Simulation summary

[PBEsol] Al3W6NbTa2 (Immm, no. 71) (remark: doubtful: the cell and its end members may not have kept one structure): energy relative to the composition-weighted average of TaW2Al and NbW2Al in their Fm-3m forms = -1.100 meV/atom